DFT results

Formula & Space group & Case & Functional & Remark & Result \\
\hline
Hf2GaAs3 & P-4m2 & Hg substituting for Ga, 1 in 8 & AM05 & - & electronic DOS in a window of about ±0.4 eV centered on the Fermi energy 0.355 states/eV per atom \\
Mg3Y3PtCuZn & P3 & - & r²SCAN+SOC & - & electronic DOS in a window of about ±0.4 eV centered on the Fermi energy 0.722 states/eV per atom \\
YPdSn & P-62m & Zr-for-Y substitution, 11.1% Zr substitution & DFT (PBEsol) & - & electronic DOS in a window of about ±0.4 eV centered on the Fermi energy 0.385 states/eV per atom \\
MgScNi₄ & F-43m & Mn-for-Ni substitution, 1 of 16 replaced & HSE06 hybrid DFT & - & electronic DOS in a window of about ±0.4 eV centered on the Fermi energy 0.369 states/eV per atom; electron spin polarization in an energy window around E_F -22.14 %; total spin moment per cell 6.452 μ_B; maximum atom-resolved spin moment 3.788 μ_B \\
Zr₃FeAl₃Si₂ & P-62m & - & r²SCAN-L & - & electronic DOS in a window of about ±0.4 eV centered on the Fermi energy 0.638 states/eV per atom \\
AuCuIn₂Sn₄ & P3m1 & - & SG4 & - & electronic DOS in a window of about ±0.4 eV centered on the Fermi energy 0.463 states/eV per atom \\
WMoSiGe₃ & Cm & neutral Ge monovacancy (next to 3 Ge, 3 Mo, 2 Si and 2 W), 36-site supercell & r²SCAN+SOC & - & electronic DOS in a window of about ±0.4 eV centered on the Fermi energy 0.330 states/eV per atom \\
La₂Te₅ & Cmcm & neutral Te monovacancy (site 2 of 5), 28-site supercell & rVV10 & - & electronic DOS in a window of about ±0.4 eV centered on the Fermi energy 0.327 states/eV per atom \\
Mn₃SnGe₂ & P6/mmm & - & r2SCAN meta-GGA & - & electronic DOS in a window of about ±0.4 eV centered on the Fermi energy 0.448 states/eV per atom; electron spin polarization in an energy window around E_F -19.27 %; maximum atom-resolved spin moment 2.519 μ_B \\
HfNb₂Si₂C₅ & Cm & Y-for-Nb substitution (site 1 of 2), 1 of 6 replaced & DFT-LDA & - & electronic DOS in a window of about ±0.4 eV centered on the Fermi energy 0.336 states/eV per atom \\
MnCu₄ZnAl₂ & P4/mmm & neutral Al-on-Mn antisite, 32-site supercell & DFT (PBEsol) & - & electronic DOS in a window of about ±0.4 eV centered on the Fermi energy 0.359 states/eV per atom; electron spin polarization in an energy window around E_F -17.50 %; total spin moment per cell 9.162 μ_B; maximum atom-resolved spin moment 3.114 μ_B \\
TiCoSi & P4/nmm & neutral Co-on-Ti antisite, 24-site supercell & DFT (PBEsol) & - & electronic DOS in a window of about ±0.4 eV centered on the Fermi energy 0.781 states/eV per atom; electron spin polarization in an energy window around E_F -1.49 %; total spin moment per cell 1.263 μ_B; maximum atom-resolved spin moment 0.995 μ_B \\
Sr₂NiGe₂ & C2/m & neutral Sr monovacancy (8-fold site), 30-site supercell & HISS & - & electronic DOS in a window of about ±0.4 eV centered on the Fermi energy 0.473 states/eV per atom \\
ZrCu₂Zn₁₀ & P-1 & Au-for-Zn substitution (10-fold site), 1 of 20 replaced & r²SCAN+SOC & - & electronic DOS in a window of about ±0.4 eV centered on the Fermi energy 0.294 states/eV per atom \\
TiTaPt₂Al₄ & Pmm2 & - & HSE06 hybrid DFT & - & electronic DOS in a window of about ±0.4 eV centered on the Fermi energy 0.457 states/eV per atom \\
Zr₃Ag₃S₈ & R-3m & Li-for-Ag substitution (6-fold site), 1 of 6 replaced & r²SCAN+SOC & - & electronic DOS in a window of about ±0.4 eV centered on the Fermi energy 0.211 states/eV per atom \\
GaAl₂C & P6₃/mmc & Sn-for-Al substitution, 1 of 36 replaced & r2SCAN meta-GGA & - & electronic DOS in a window of about ±0.4 eV centered on the Fermi energy 0.186 states/eV per atom \\
Y3Ir2Pd & Cmmm & - & DFT-LDA & - & electronic DOS in a window of about ±0.4 eV centered on the Fermi energy 0.468 states/eV per atom \\
Ba₂Ag₆As₅ & I4/mmm & - & optB88-vdW & - & electronic DOS in a window of about ±0.4 eV centered on the Fermi energy 0.243 states/eV per atom \\
Mg₂IrAl₃ & P6₃/mmc & - & MS-PBEl & - & electronic DOS in a window of about ±0.4 eV centered on the Fermi energy 0.394 states/eV per atom \\
HfPtNi₄ & F-43m & Co-for-Pt substitution, 1 of 4 replaced & HISS & doubtful: the cells may be in different spin or electronic states, so their differences needn't come from the stated change & electronic DOS in a window of about ±0.4 eV centered on the Fermi energy 0.276 states/eV per atom \\
Sc₃AgAl₃Ge₂ & P31m & neutral Al monovacancy, 27-site supercell & SOGGA & - & electronic DOS in a window of about ±0.4 eV centered on the Fermi energy 0.499 states/eV per atom \\
RuNiCu8Al2 & P3m1 & Au substituting for Ni, 1 in 4 & HSE06 hybrid DFT & - & electronic DOS in a window of about ±0.4 eV centered on the Fermi energy 0.341 states/eV per atom \\
Fe₅Co₂Pd₂Ni & P4/mmm & - & DFT (PBEsol) & - & electronic DOS in a window of about ±0.4 eV centered on the Fermi energy 0.867 states/eV per atom; electron spin polarization in an energy window around E_F -52.29 %; polycrystalline shear modulus in the Voigt-Reuss-Hill approximation 87.20 GPa; Young's modulus (Voigt–Reuss–Hill average) 229.6 GPa; C11 329.9 GPa; C12 108.0 GPa \\
Nb₂C & P-3m1 & Mn-for-Nb substitution, 1 of 18 replaced & DFT-LDA & - & electronic DOS in a window of about ±0.4 eV centered on the Fermi energy 0.535 states/eV per atom; electron spin polarization in an energy window around E_F -0.98 %; maximum atom-resolved spin moment 1.852 μ_B \\
IrRhIn₂ & P4/mmm & - & DFT (PBEsol) & - & electronic DOS in a window of about ±0.4 eV centered on the Fermi energy 0.439 states/eV per atom \\
Mg₃Ni₂Ga & Fd-3m & - & mTASK & - & electronic DOS in a window of about ±0.4 eV centered on the Fermi energy 0.405 states/eV per atom \\
HfZrC & P3m1 & O-for-C substitution, 1 of 9 replaced & OFR2 & - & electronic DOS in a window of about ±0.4 eV centered on the Fermi energy 0.767 states/eV per atom \\
Co₃Pd₂Ni₃ & P3m1 & Ag-for-Ni substitution (site 3 of 3), 16.7% Ag substitution & DFT (PBEsol) & - & electronic DOS in a window of about ±0.4 eV centered on the Fermi energy 1.173 states/eV per atom; electron spin polarization in an energy window around E_F -67.12 %; total spin moment per cell 15.02 μ_B; maximum atom-resolved spin moment 1.861 μ_B \\
TaSi2 & P3112 & - & SCAN+rVV10 & - & electronic DOS in a window of about ±0.4 eV centered on the Fermi energy 0.290 states/eV per atom \\
Ca₂CuO₃ & Immm & - & r²SCAN-L & - & electronic DOS in a window of about ±0.4 eV centered on the Fermi energy 0.130 states/eV per atom \\
TaSi₂C₃ & Cm & neutral Si monovacancy (site 4 of 4), 36-site supercell & HSE06 hybrid DFT & - & electronic DOS in a window of about ±0.4 eV centered on the Fermi energy 0.125 states/eV per atom \\